Computed values

wurtzite AlN in P63mc, Pt on Al's site, charge 0, spin 3/2, about C3v symmetry, nucleus: N with 3 Al at 1.87 to 1.88 Å and 1 Pt at 2.09 Å, 2.09 Å from the atom with the most spin, mean of 3 alike
functional: DD-PBE0 on HSE06 geometries
isotropic ¹⁴N hyperfine coupling a: 7.39 MHz
axial ¹⁴N hyperfine coupling b (A∥ = a + 2b): 3.13 MHz
quadrupole coupling eQVzz/h of ¹⁴N: 2.55 MHz
net spin on the atom (in its Voronoi cell): 0.293 electrons